{"compound": "intermetallic Nb3Pd", "space_group": "Cmmm", "method": "hybrid DFT (HSE06)", "remark": "doubtful: it includes the strain energy of another functional's geometry", "ΔE (vs. Pm-3n phase) [meV/atom]": -4.96}
{"compound": "Nb3Rh", "space_group": "Fm-3m", "method": "TPSS", "remark": "doubtful: it includes the strain energy of another functional's geometry", "ΔE (vs. Pm-3n phase) [meV/atom]": 54.44}
{"compound": "titanium telluride Ti3Te", "space_group": "P6_3/mmc", "method": "HSE12s", "remark": "doubtful: it includes the strain energy of another functional's geometry", "ΔE (vs. Pm-3n phase) [meV/atom]": 67.60}